- (110)-oriented monoclinic CuAl surface [C2/m], outer planes as cut: Al/Cu/Al/Cu at depths of 0.0/0.5/0.8/1.0 Å, axes: 12.1 × 4.1 × 6.9 Å: r²SCAN+rVV10//rev-vdW-DF2 (remark: not checked against measurements) surface energy (at mid-range chemical potentials) 1.88 J/m2
- freestanding ZnO thin film with (10-10) orientation and 6 cation layers derived from the wurtzite structure (P63mc), 2×1 surface unit cell, area 34 Å², H2O adsorbed on both sides, 5 on each: PBEsol on r²SCAN+rVV10 geometries (remark: the same calculation in r2SCAN+rVV10 missed its lab check) surface energy (mean of both faces, relative to the crystal and free H2O at 0 K) -1.32 J/m2, energy change from the bare film (per H2O taken up, negative if favorable) -0.974 eV
- m-Hf0.5Zr0.5O2 (-111) slab in vacuum (P21/c, 5 cation layers), alternating Hf/Zr layers, coverage of 1 NH3 per 44 Å² surface cell on each side: r²SCAN on r²SCAN+rVV10 geometries (remark: not checked against measurements) surface energy (mean of both faces, relative to the crystal and free NH3 at 0 K) 0.77 J/m2, energy relative to the bulk monoclinic (P21/c) phase and free NH3 at 0 K 211.5 meV per cation, energy change from the bare film (per NH3 taken up, negative if favorable) -1.169 eV
- m-HfO2 (100) slab in vacuum (P21/c, 6 cation layers), 27 Å² surface cell, 3 H2O added to each of the top and bottom faces: PBEsol on r²SCAN+rVV10 geometries (remark: the same calculation in r2SCAN+rVV10 missed its lab check) surface energy (mean of both faces, relative to the crystal and free H2O at 0 K) -0.50 J/m2, energy change from the bare film (per H2O taken up, negative if favorable) -1.309 eV
- (211)-oriented tetragonal Al3Ta surface [I4/mmm], outer planes as cut: Al/Al/Al/Ta at depths of 0.0/0.4/0.8/1.3 Å, axes: 3.8 × 3.8 × 8.6 Å: RPBE//rev-vdW-DF2 (remark: not checked against measurements) surface energy (at mid-range chemical potentials) 1.53 J/m2
- (10-11)-oriented hexagonal VSi2 surface [P6222], outer planes as cut: Si2/Si/VSi/V at depths of 0.0/0.6/1.1/1.7 Å: r²SCAN+rVV10//rev-vdW-DF2 (remark: not checked against measurements) surface energy (at mid-range chemical potentials) 2.50 J/m2
- (102)-oriented orthorhombic Rh2Si surface [Pnma], outer planes as cut: Rh/Rh/Rh/Rh at depths of 0.0/0.4/0.6/0.7 Å, axes: 5.5 × 3.9 × 7.4 Å: r²SCAN+rVV10//rev-vdW-DF2 (remark: not checked against measurements) surface energy (at mid-range chemical potentials) 3.16 J/m2
- unsupported 8-cation-layer (011) slab cleaved from ferroelectric o-ZrO2 (Pca21), biaxially strained by -3%, positive and negative faces capped with OH⁻ and H⁺ respectively, 1 of each per 36 Å² cell, polar axis [001]: LDA on r²SCAN+rVV10 geometries (remark: not checked against measurements; it may have no barrier to the lower form; only metastable) surface energy (mean of both faces, relative to the equally strained crystal and free H2O at 0 K) 1.20 J/m2, energy relative to the bulk monoclinic (P21/c) phase without strain and free H2O at 0 K 398.2 meV per cation